Computed values

- C in Fd-3m: rev-vdW-DF2 bulk modulus 435 GPa; vs experimental value: bulk modulus = 443 GPa (diamond)
- In₂GaN₂Sb in P3m1, no. 156: DFT (PBEsol) formation enthalpy -0.06 eV per atom
- NaPSeTe in R3m, no. 160: DFT (PBEsol) static k value 102.3
- ThPd₂H₂ in P6/mmm, no. 191, in the unit cell of ThNi₂H₂: SevenNet-0 (machine-learned potential) (remark: without LO-TO splitting) top zone-centre optical mode 1322 cm^-1
- Co₂Si in P6₃/mmc, no. 194, under 8 GPa: DFT (PBEsol) relative volume change -2.880 %
- Ga₃AlAs₄ in I4̄2m, no. 121, ε_[100] = +2%, uniaxial: rev-vdW-DF2 hole conductivity effective mass (directional harmonic mean) 0.092 m_0
- KNaBr₃ in R3̄c, no. 167: PBE+D4 formation enthalpy -1.38 eV per atom
- AsI₃ in R3̄, no. 148, under 1.5 GPa: r2SCAN+D3(BJ) (remark: doubtful) longest As bond length in the first coordination shell 2.930 Å, relative volume change -10.59 %